First-principles data

Within r²SCAN+rVV10, ClGe7Sc4 (Cmcm, orthorhombic) is found to have a weighted surface energy of the Wulff shape of 0.77 J/m2, a relative area of the most exposed facet family in the Wulff construction of 55 %, a Wulff shape flatness of 2.7, an elongation of the equilibrium crystal habit of 1.08, a sphericity of the Wulff shape of 0.78 and a nanoparticle formation energy (size 5 nm) of -0.670 eV/atom.

Na2TiS3 (C2/m) was studied in r²SCAN+rVV10, where its calculated density equals 2.74 g cm⁻³, its ΔE vs. competing phases equals -45 meV atom⁻¹ and its cohesive energy per atom equals 4.25 eV/atom.

Within r2SCAN, MgZrBr3 (C2/m) is found to have a bulk modulus B0 of 12 GPa.

AlCa2O7PZn (P2_1, monoclinic) was studied in r2SCAN, where its magnetization M equals 0.00 μB/atom.